Simulation summary

[HSE06 hybrid DFT] Ag2LuGaSe2Te2 in C2, #5: mean distance from the Lu site to its 4 nearest neighbours = 2.796 Å